| Crystal | System | Method | Wiberg bond index between Zr and the ligand O atom | Minimum zirconium–hydroxide Wiberg bond index | Highest Wiberg bond index (WBI) between Zr and a hydroxide ligand | Lowest Zr–OH2 Wiberg bond index | max Wiberg BO for Zr–aqua bonds |
|---|---|---|---|---|---|---|---|
| aqueous [Zr(H2PO2)(OH)3(H2O)2] | distorted octahedral, singlet, ligand bound by 1 O; ligand, in any protonation state: hypophosphite | ωB97M-V/SMD//B3LYP-D4 with no outer waters | 0.51 | 0.84 | 0.87 | 0.26 | 0.30 |